| compound | space group | system | functional | remark | result |
|---|---|---|---|---|---|
| cubic CoAsTe | P2₁3 | sulfur replacing arsenic (S_{As}), 1/16 substitution | HSE06 | - | theoretical largest E_g near the Fermi energy 1.004 eV; theoretical electronic gap between occupied and empty levels 0.000 eV |
| orthorhombic Zn₅Co₂La | Immm | - | LDA | - | D(E) averaged from about 0.4 eV below to about 0.4 eV above E_F 0.654 states/eV per atom |
| tetragonal Ga₂Au₃AgTi₂ | P4mm | - | TM | - | magnetic moment per atom 0.23 μ_B/atom |
| tetragonal Ni₂FeNb | I4/mmm | (100) surface, 3.6 Å thick | HSE06 | - | magnetic moment per atom 0.70 μ_B/atom |
| monoclinic CdMgSSe | Pm | neutral cadmium vacancy (V_{Cd}) (next to 1 S and 3 Se), 32 atoms/cell | HSE06 | - | average outward breathing displacement of the defect's nearest neighbours -0.370 Å; maximum displacement of a host atom from its unrelaxed position 0.895 Å |
| tetragonal Ga₆Ni₂RuCo₃ | I4mm | - | PBEsol | doubtful: the cell and its end members may not have kept one structure | mixing energy relative to Co₂NiGa₃ and Ru₂NiGa₃ in the P4/mmm structure 0.926 meV atom⁻¹ |
| ReMoTaS₆ | - | neutral sulfur vacancy (V_{S}) (next to 1 Re and 2 Ta) in a sheet, 27-atom supercell, referenced to the pure elements | PBEsol | - | formation energy E_f 2.79 eV |
| rhombohedral ZnAgPt₂Sc₄ | R-3m | (11-20) surface, 9.3 Å thick | AM05 | - | E_vac − E_F 3.08 eV |